Computed values

[RPBE] Cr at the Σ7 (21-30)[0001] symmetric tilt grain boundary in hcp Ru, one solute atom per 0.61 nm² (remark: only its sign in r2SCAN was checked against measurements; the host has moments that may be an artifact): ΔW_sep per solute atom (Rice-Wang), solute at the most stable site of either fracture surface, negative for embrittlement = -0.20 eV